r2SCAN+rVV10 run on β-phase Si3N4 (0001) surface with areal densities of 6.0 NH2/nm² and 6.0 NH/nm², band of the rock of CH3 bonded to N (mixed with the rock of CH3 bonded to C; the lower in wavenumber of 2 such; 5 modes per cell) at the reacting site after the step N-H* + Hf(NEtMe)4 → N-Hf(NEtMe)3* + HNEtMe, 1.5 nm² per periodic cell (remark: such values missed their lab check in r2SCAN+rVV10; the product may have lower forms) finished: mean harmonic wavenumber weighted by IR intensity = 1114 cm-1, harmonic frequency of the deuterated isotopologue (D replacing H) = 880 cm-1